DFT results

Al$_2$MgN$_4$Si (I$\bar{4}$2m); r2SCAN meta-GGA; n-type DOS effective mass 0.40 m_0; conduction-band effective DOS at 300 K 6.4e+18 cm⁻³; energy distance from the lowest conduction band to the next 0.92 eV; effective mass of holes 2.5 m_0; m$_h$* (DOS) 8.7 m_0; VB effective density of states at 300 K 6.5e+20 cm⁻³
SmDy2ErN4 (P2/m); r2SCAN meta-GGA; valence-band separation E$_{v1}$ − E$_{v2}$ 0.00 eV